triclinic magnesium pyroborate, aluminum dopant on a magnesium site (Al_{Mg}), 2i, frac. coords. 0.23 0.21 0.35, growth conditions minimizing the defect's E_form | r²SCAN with HSE06 band edges | formation energy at the VBM for charge state +1: -3.50 eV
Zn₃WN₄ in Pmn2₁, nitrogen self-interstitial (Nᵢ), at the chemical potentials of the host's decomposition phases | r²SCAN with HSE06 band edges (remark: further charges may be stable) | formation energy at the VBM for charge state -3: 13.96 eV